BN [F-43m], H interstitial defect (H_{i}), 0 charge state, C_3v configuration
functional: HSE06 at r2SCAN's lattice
H–N bond length at the defect (96-site supercell, single k-point): 1.051 angstrom
d(H···N) to the closest acceptor faced by the defect H (96-site supercell, 1 k-point): 2.066 angstrom

wurtzite AlN [P63mc], H interstitial defect complexed with a N self-interstitial (H_{i}–N_{i}), C1 geometry, q = +1
functional: HSE06 at r2SCAN's lattice
H-N bond distance at the defect site: 1.030 angstrom
H···N distance from the defect H atom to the nearest acceptor it points toward: 2.045 angstrom